DFT results

SbCl3 (space group P63/mmc) by hybrid DFT (HSE06) -> calculated band gap 3.5 eV
AuScO2 (space group R-3m, #166) by G0W0 with spin-orbit coupling -> calculated band gap 3.2 eV
Y3Mg4Ru2 (space group I4/mmm, #139) by DFT (PBEsol) -> calculated band gap 0.0 eV
Nb2W (space group Cmme, #67) by DFT (r2SCAN) -> calculated band gap 0.0 eV
Mg(SCN)2 (magnesium thiocyanate) (space group C2/m, #12) by hybrid DFT (HSE06) -> calculated band gap 5.0 eV
Ba2Mo3N7 (space group P-421m, #113) by DFT (r2SCAN) -> calculated band gap 0.0 eV
Pb2GeS4 (space group P21, #4) by HSE06 with spin-orbit coupling -> calculated band gap 2.0 eV; vs experiment: Pb2GeS4 (α, monoclinic, P21/c): band gap 2.29 eV
GaVO4 (space group Cmcm) by hybrid DFT (HSE06) -> calculated band gap 4.8 eV
Cs4ThO4 (space group P42/nmc, #137) by hybrid DFT (HSE06) -> calculated band gap 3.8 eV
SmBiO2S (space group P3m1, #156) by DFT (r2SCAN) (remark: 4f levels left out) -> calculated band gap 2.9 eV
HfZrSe2S4 (space group Pm, #6) by HSE06 with spin-orbit coupling -> calculated band gap 1.1 eV
BiBrCl2 (space group Cmcm, #63) by r²SCAN+D4 -> calculated band gap 2.2 eV
Na2Ni3S4 (space group R-3m, #166) by hybrid DFT (HSE06) -> calculated band gap 1.9 eV
cotunnite-type PbBr2 (space group Pnma) by hybrid DFT (HSE06) -> calculated band gap 4.0 eV; vs experiment: band gap 4.23 eV (from exciton spectrum)
RbCl3 (space group R-3m, #166) by hybrid DFT (HSE06) -> calculated band gap 3.8 eV
Cs2PdAuCl5 (space group P4/mmm, #123) by DFT (LDA) -> calculated band gap 0.0 eV